DFT results

At the DFT-LDA level, a bilayer of WSSe (Se-W-S from the bottom) on WSSe (S-W-Se from the bottom) sliding from AbA BcB to AbA CaC stacking (site letters run upward through the stack, cations lowercase and anions uppercase) (remark: not checked against measurements) shows a 2D stiffness coefficient C11 of a single layer of 145.8 N/m and a 2D stiffness coefficient C12 of a single layer of 27.4 N/m.
According to DFT-LDA, an antiparallel SnSe2 homobilayer switching from AbC AcB to AbC BaC stacking by interlayer sliding (layers pressed together at 4 GPa, registry given from bottom to top, anions as capital letters) (remark: not checked against measurements) has a 2D stiffness coefficient C11 of a single layer of 67.7 N/m and a 2D stiffness coefficient C12 of a single layer of 17.0 N/m.
At the r2SCAN+rVV10 level, an antiparallel ZrSe2 homobilayer switching from AbC AcB to AbC BaC stacking by interlayer sliding (layers pressed together at 8 GPa, registry given from bottom to top, anions as capital letters) (remark: not checked against measurements) shows a 2D stiffness coefficient C11 of a single layer of 72.7 N/m and a 2D stiffness coefficient C12 of a single layer of 13.8 N/m.
At the DFT-LDA level, an antiparallel PtSe2 homobilayer switching from AbC AcB to AbC BaC stacking by interlayer sliding (site letters run upward through the stack, cations lowercase and anions uppercase) (remark: not checked against measurements) shows a 2D stiffness coefficient C11 of a single layer of 75.3 N/m and a 2D stiffness coefficient C12 of a single layer of 20.8 N/m.